reaction of the HF₂⁻ anion with Si(OH)₃–OSi(OH)₃ (model compound for SiO₂) that cleaves the Si–O linkage in water, 4 additional explicit H₂O, etchant at 1 mol L⁻¹, associative reaction path by LC-ωPBE-D3(BJ)/SMD//B3LYP-D4 (remark: this method missed its lab check) → ΔG‡(25 °C, largest rise from reactants or any earlier minimum) 44.6 kJ mol⁻¹, log10 of the per-bond transition state theory rate in s⁻¹ at 25 °C in 1 M etchant 5.0
(21-34) twin boundary in WC-type WC by r²SCAN → minimum C–C separation 1.53 Å, shortest C-W contact 1.98 Å, minimum W–W separation 2.55 Å
cubic diamond (C), Znᵢ, 1×10²⁰ cm⁻³ of defects in the +2 charge state, neglecting phonon-carrier scattering by HSE06 (partly with r2SCAN force constants) + T-matrix and Boltzmann transport (remark: the same calculation in r2SCAN missed its lab check on dopants that give free carriers; may not be converged in the phonon mesh; from a small supercell, whose images affect the defect strongly) → lattice thermal conductivity reduction at 300 K 86 %, Δ(1/κ) at 300 K 2.3 m K/kW
amorphous Al2O3, reaction Al-O + NH3 → Al-NH2 + H-O of one molecule with one Al-O bond, lowest found in a search over such bonds by r2SCAN+rVV10 (remark: barely checked against measurements; a learned potential made the glass; probably about 0.2 eV too low, to judge by coupled cluster on molecules; the search is unsure in glasses with a metal; the molecule may have easier ways to react; includes a lasting rearrangement of the glass) → reaction barrier measured from the free molecule and the empty glass 0.34 eV
ZnTe (space group F4̄3m, no. 216), (111) coherent twin boundary, twinned by rotation, not reflection, normal strain −3%, stress held constant and its work counted by LDA on r2SCAN geometries (remark: not checked against measurements) → planar fault energy 16.6 mJ/m²
3C-SiC, H_C, μ_i = μ_i(pure element) for every species by HSE (remark: not checked against measurements) → defect formation energy at mid-gap 4.01 eV, lowest-formation-energy charge state at midgap 1 e, formation energy at the VBM for charge state +3 1.11 eV, formation energy at the VBM for charge state +1 2.89 eV, formation energy at the VBM for charge state 0 4.94 eV
pair of neutral B and Sc atoms in vacuum, lowest-energy state found, with respect to the isolated atoms by scalar-relativistic PBE0 (remark: not checked against measurements) → interaction energy ΔE_int at 0.35 Å 714.0 eV, interaction energy ΔE_int at 0.4 Å 512.3 eV, interaction energy ΔE_int at 0.45 Å 380.6 eV, interaction energy ΔE_int at 0.5 Å 290.4 eV, interaction energy ΔE_int at 0.6 Å 174.9 eV, interaction energy ΔE_int at 0.7 Å 103.5 eV
the gas-phase dissociative ionization e⁻ + InH2(OEt) → InH(OEt) + H⁺ + 2 e⁻ by ωB97M-V//ωB97X-D3(BJ) (remark: not checked against measurements) → thermochemical threshold E_th(0 K) 16.43 eV
H-covered Si(001)-2×1, strained by −3.0% in its plane, reaction SiH4(g) + H* → SiH3* + H2(g) (exchange with a surface group; the molecule's Si atom gives one of its own H atoms to the leaving group, and takes the surface's) at a surface Si atom, 2.22 nm² surface cell by HSE06-D3(BJ)//r2SCAN+rVV10 (remark: not checked against measurements) → activation energy with respect to the adsorbed reactant 2.38 eV, saddle-point energy relative to the separated reactants 2.17 eV, backward barrier from the adsorbed products 2.51 eV, overall energy barrier including desorption (largest rise from any state to a later one) 2.38 eV
CuAu-ordered GaAlAs₂ (space group P4̄m2, no. 115), Si_Al, ordered alloy by HSE06 + a hydrogenic model with r2SCAN's band mass (remark: not converged with the cell's size; this method missed its lab check) → (0/1+) CTL above the VBM 1.83 eV, donor ionization energy (0/1+) 0.02 eV
surface decomposition of CHNH* to CNH* + H* on the Al termination of Al₃Ti(110) by optB88-vdW//rev-vdW-DF2 (remark: the same calculation in rev-vdW-DF2 missed its lab check) → activation energy from the adsorbed reactant 1.06 eV
amorphous In-Ga oxide (In:Ga = 3:1), In atom (with a share of the trapped electrons; neighbours O at 2.15, 2.15, 2.16, 2.30 and 2.44 Å; nearest metal In at 3.12 Å; 4.74 Å from the defect) at interstitial H (charge -1; as a hydroxyl; nearest metals In at 2.6 Å, In at 2.6 Å, In at 3.2 Å, Ga at 3.2 Å and In at 3.3 Å) by r²SCAN (remark: a learned potential made the glass; it may ionize in a larger cell; metals trap two of the electrons, and in HSE06 such forms are almost never as stable as charge +1) → increase in s-electron count within the atomic sphere relative to the same atom without the defect 0.07
thermal ALD of Ir on Ir(211) from IrCp(CO)2, then O3, doses: 10 Pa for 2 s then 100 Pa for 10 s, with 5 s purges by a mean-field microkinetic model on r2SCAN+rVV10//rev-vdW-DF2 (worse than guessing on published processes) (remark: this model missed its lab check; every site acts as a step edge in the model; the precursor already loosens a ligand as it lands; the model has no sink for the precursor's carbon, so any that stays limits growth; saturation is unsure, as dense layers rebuild the surface; no growth of Ir, with solid IrO2 favoured; that may be false, as this functional puts deposition too far uphill; the cycles swing, perhaps falsely, and their mean is taken) → net number of Ir atoms deposited per unit area per cycle at 200 °C 0.00 atoms/nm²
gas-phase dissociation AlH(OEt) → Al(OEt) + H by r2SCAN-D4//ωB97X-D3(BJ) (remark: not checked against measurements) → 0 K bond dissociation energy 1.67 eV
WO₃ (space group P2₁/c, no. 14), Pb_W by DD-RSH-CAM (remark: this charge state isn't settled) → shortest Pb–O separation, defect charge +2 1.98 Å, magnitude of the Pb displacement from its lattice site for defect charge +2 0.42 Å, shortest Pb–O separation, defect charge -1 2.04 Å, magnitude of the Pb displacement from its lattice site for defect charge -1 0.21 Å, shortest Pb–O separation, defect charge -2 2.03 Å, magnitude of the Pb displacement from its lattice site for defect charge -2 0.08 Å
a-InGaZnO₄ at a low density of 5.24 g/cm³, In atom (bonded to 5 O at 2.04 to 2.20 Å), quenched sample no. 7, free of defects by LAK on r2SCAN geometries (remark: such values missed their lab check, which had only other elements; a learned potential made the glass; the sign means little, as η is near 1) → ¹¹⁵In nuclear quadrupole coupling constant (C_Q) -195 MHz
Al (space group Fm3̄m, no. 225), interstitial N paired with interstitial O, supercell size: 108 sites by r²SCAN → N–O distance in the lowest-energy configuration found 2.75 Å
W (110), bare, HfCl4 adsorbed on a full inhibitor layer of thiophene (bound by thiophene → C4H4S*; 2.7 per nm²), 1.48 nm² supercell by transition-state theory on optB88-vdW//r2SCAN+rVV10 (remark: not checked against measurements; with estimated vibrations) → Arrhenius desorption activation energy of the intact molecule at 250 °C 0.79 eV, base-10 logarithm of the rate constant for desorption of the intact molecule in s⁻¹ at 150 °C 8.9, base-10 logarithm of the rate constant for desorption of the intact molecule in s⁻¹ at 250 °C 10.7, base-10 logarithm of the rate constant for desorption of the intact molecule in s⁻¹ at 350 °C 11.9
α-cristobalite SiO2(101) with 4.9 single silanols per nm², C atom (in C7H19HfN2O; bonded to 2 H, N and C; one of 2 alike) of the adsorbed product of the step O-Hf(NEtMe)3* + MeOH → O-Hf(NEtMe)2(OMe)* + HNEtMe (earlier: Hf(NEtMe)4 binds at O-H and loses NEtMe as HNEtMe), coverage 0.61 per nm² by PBEsol ΔSCF on r2SCAN+rVV10 geometries (remark: its lab check passed, but had no case like this; the product may have lower forms) → BE(C 1s) relative to E_vac of the surface prior to adsorption (single-line experimental calibration) 290.54 eV
FE o-phase HfO₂ (Pca2_1) containing substitutional Al (12.5% of cations, filling adjacent bc cation planes in turn) and compensating O vacancies (3.12% of O sites), unstressed, Hf₂₈Al₄O₆₂ simulation cell, polarization switching of 32 f.u. along the lowest unconstrained path identified by r2SCAN+rVV10 (remark: not checked against measurements) → ferroelectric switching barrier 22.2 meV per formula unit
hydroxyl-covered (111) facet of bixbyite-structured Y₂O₃ carrying 3.1 bridged OH groups per square nanometer, after taking up 0.5 HF per square nanometer, reaction HF(g) → HF(surface, split or whole), 1.94 nm² surface cell by HSE06//r2SCAN+rVV10 (remark: not checked against measurements) → avg. reaction energy, zero to current coverage -2.23 eV
Al-As hydrolysis step in acidic wet etching of AlAs (modeled by the AlCl₂(H₂O)-AsH₂ cluster) with aqueous H₃O⁺, reactants plus 3 explicit H2O, etchant conc. 1 M, hydrolysis route by PBE0-D3(BJ)/SMD//B3LYP-D4 (remark: this method missed its lab check; the metal has fewer neighbors than in many solids, so may react far more easily than its film; the metal may hold too few waters; ωB97M-V's barriers on metals are below measured ones) → ΔG‡(25 °C, largest rise from reactants or any earlier minimum) 28.5 kJ mol⁻¹, log10 of the per-bond transition state theory rate in s⁻¹ at 25 °C in 1 M etchant 7.8
atomic N adsorbed on N-terminated ε-TaN(10-11) by r2SCAN+rVV10//rev-vdW-DF2 (remark: the same calculation in rev-vdW-DF2 missed its lab check) → ΔE_f [NH₃(g)/H₂(g) reference] -0.69 eV
gas-phase reaction ZnH(NiPr2) → Zn + HNiPr2 by PBE0-D3(BJ) (remark: not checked against measurements) → ΔH‡ (298 K), one step 248.0 kJ mol⁻¹, one-step entropy change on activation at 298 K and 1 bar 1 J/(mol K)